Calculations on a surface O atom (bonded to 3 Hf, and to Ti of the adsorbate; 3.2 Å below the adsorbate-free surface's top heavy atom) beside intact adsorbed TiCl4 on a-HfO$_2$ with F coverage of 6.7 nm⁻² (adsorbed at a surface density of 0.84 × 10¹⁴ per cm²) with r2SCAN+rVV10 (remark: one small patch, and a learned potential made the glass; the surface is metastable, as it has a lower form; a bond of the surface opens) yield a shortest O–Hf bond of 2.22 Å, a largest bond length d(O–Hf) of 2.45 Å and a bond length between surface O and adsorbate Ti of 2.05 Å.